{"compound": "Ni adatom on freestanding monolayer 1T-PtSe2", "method": "HSE06 hybrid DFT", "remark": "such sites, shapes and spins missed their lab check", "vertical height of Ni above the outermost atomic layer of the monolayer, charge state +1 [Å]": 1.28, "net atomic charge of Ni from Bader analysis, charge state +1 [e]": 0.54, "shortest Ni–Se bond length, charge state 0 [Å]": 2.29, "vertical height of Ni above the outermost atomic layer of the monolayer, charge state 0 [Å]": 0.95, "net atomic charge of Ni from Bader analysis, charge state 0 [e]": 0.46, "spin magnetic moment per supercell, charge state -1 [μ_B]": 1}
{"compound": "an adatom of Ni on free-standing monolayer 2H-MoS2", "method": "HSE06 hybrid DFT", "remark": "such sites, shapes and spins missed their lab check", "vertical height of Ni above the outermost atomic layer of the monolayer, charge state 0 [Å]": 0.98, "net atomic charge of Ni from Bader analysis, charge state 0 [e]": 0.32}
{"compound": "an adatom of Ni on free-standing monolayer InSe", "method": "HSE06 hybrid DFT", "remark": "the same atoms are lower as another defect; such sites, shapes and spins missed their lab check", "vertical height of Ni above the outermost atomic layer of the monolayer, charge state +1 [Å]": 0.21, "net atomic charge of Ni from Bader analysis, charge state +1 [e]": 0.37, "shortest Ni–Se bond length, charge state 0 [Å]": 2.35, "net atomic charge of Ni from Bader analysis, charge state 0 [e]": 0.39, "spin magnetic moment per supercell, charge state -1 [μ_B]": 1, "shortest Ni–Se bond length, charge state -1 [Å]": 2.37}